Computed values

Sn-doped tetragonal ZrO₂ (P42/nmc) with 37.5% of the cation sites substituted, cell and ions relaxed to zero stress, single Zr₂₀Sn₁₂O₆₄ SQS cell | r²SCAN+rVV10 | effective coordination number of Sn: 5.7 | mean bond length of Sn: 2.061 Å | effective coordination number of Zr: 6.1 | mean bond length of Zr: 2.132 Å | effective coordination number of O: 2.9 | mean bond length of O: 2.104 Å
polar orthorhombic HfO₂ with both Sn substitution (3.12% of cation sites) and uncompensated O-site vacancies (3.12% of O sites), cell and ions relaxed to zero stress, single Hf₃₁SnO₆₂ SQS cell | r²SCAN+rVV10 | effective coordination number of Sn: 3.3 | mean bond length of Sn: 2.315 Å | effective coordination number of Hf: 6.6 | mean bond length of Hf: 2.128 Å | effective coordination number of O: 3.4 | mean bond length of O: 2.128 Å
polar orthorhombic (Pca21) HfO₂ with Sn on 18.8% of the cation sites, cell and ions relaxed to zero stress, single Hf₂₆Sn₆O₆₄ SQS cell | r²SCAN+rVV10 | effective coordination number of Sn: 6.4 | mean bond length of Sn: 2.108 Å | effective coordination number of Hf: 6.7 | mean bond length of Hf: 2.130 Å | effective coordination number of O: 3.4 | mean bond length of O: 2.125 Å
Sn-doped tetragonal ZrO₂ (P42/nmc) with 18.8% of the cation sites substituted, cell and ions relaxed to zero stress, single Zr₂₆Sn₆O₆₄ SQS cell | r²SCAN+rVV10 | effective coordination number of Sn: 5.5 | mean bond length of Sn: 2.055 Å | effective coordination number of Zr: 6.4 | mean bond length of Zr: 2.142 Å | effective coordination number of O: 3.1 | mean bond length of O: 2.126 Å
P21/c ZrO₂ with 6.25% of the cations replaced by Sn, cell and ions relaxed to zero stress, single Zr₃₀Sn₂O₆₄ SQS cell | r²SCAN+rVV10 | effective coordination number of Sn: 6.5 | mean bond length of Sn: 2.113 Å | effective coordination number of Zr: 6.7 | mean bond length of Zr: 2.142 Å | effective coordination number of O: 3.4 | mean bond length of O: 2.141 Å
anatase TiO₂:Sn (1 Sn_Ti per 8 f.u.), P2 film in (001) orientation, strained +2% along both in-plane directions | r²SCAN+rVV10 (remark: not checked against measurements) | effective coordination number of Sn: 6 | largest displacement of Sn from its ideal site: 0.01 Å | largest displacement of O from its ideal site: 0.09 Å
Sn-doped Sr₂TiO₄ (Ruddlesden-Popper phase, 2 Ti replaced per 4 formula units), lowest arrangement found, stress-free, space group Cmmm | r²SCAN+rVV10 (remark: not checked against measurements; its symmetry isn't settled) | effective coordination number of Sn: 6 | largest displacement of Sn from its ideal site: 0.00 Å | mean bond length of Ti: 1.949 Å | shortest bond of Ti: 1.931 Å | effective coordination number of Ti: 6 | largest displacement of Ti from its ideal site: 0.00 Å
Ruddlesden-Popper Ca2SnO4, stress-free, space group Pbca | r²SCAN+rVV10 (remark: not checked against measurements) | effective coordination number of Sn: 6 | largest displacement of Sn from its ideal site: 0.00 Å | largest displacement of O from its ideal site: 0.59 Å
BaSnO₃ crystallized in a perovskite lattice, R-3m phase, (111) film, biaxial strain of -2% | r²SCAN+rVV10 (remark: not checked against measurements) | effective coordination number of Sn: 6 | largest displacement of Sn from its ideal site: 0.00 Å | largest displacement of O from its ideal site: 0.00 Å
a (110) superlattice of rutile TiO2 and SnO2, 1 and 3 cation planes in turn, stress-free, space group Pm | r²SCAN+rVV10 (remark: not checked against measurements) | effective coordination number of Sn: 6 | largest displacement of Sn from its ideal site: 0.06 Å | largest displacement of O from its ideal site: 0.09 Å
Ruddlesden-Popper Ba2SnO4, stress-free, space group I4/mmm | r²SCAN+rVV10 (remark: not checked against measurements) | effective coordination number of Sn: 6 | largest displacement of Sn from its ideal site: 0.00 Å | largest displacement of O from its ideal site: 0.01 Å
antipolar orthorhombic (Pbca) ZrO2 with Sn on 3.12% of the cation sites and uncompensated vacancies on 3.12% of the O sites, stress-free, one quasi-random Zr31SnO62 cell | r²SCAN+rVV10 | effective coordination number of Sn: 3.9 | mean bond length of Sn: 2.396 Å | effective coordination number of Zr: 6.7 | mean bond length of Zr: 2.146 Å | effective coordination number of O: 3.4 | mean bond length of O: 2.145 Å
P42/nmc HfO₂ containing 3.12 cation% Sn and non-compensating O vacancies on 1.56% of the O sublattice, cell and ions relaxed to zero stress, single Hf₃₁SnO₆₃ SQS cell | r²SCAN+rVV10 | effective coordination number of Sn: 4.0 | mean bond length of Sn: 2.173 Å | effective coordination number of Hf: 6.4 | mean bond length of Hf: 2.129 Å | effective coordination number of O: 3.2 | mean bond length of O: 2.131 Å
perovskite BaTiO3 with 7 Sn for Ti in 8 formula units, one quasi-random cell, stress-free, space group Pm-3m | r²SCAN+rVV10 (remark: not checked against measurements) | effective coordination number of Sn: 6 | largest displacement of Sn from its ideal site: 0.00 Å | mean bond length of Ti: 1.997 Å | shortest bond of Ti: 1.997 Å | effective coordination number of Ti: 6 | largest displacement of Ti from its ideal site: 0.00 Å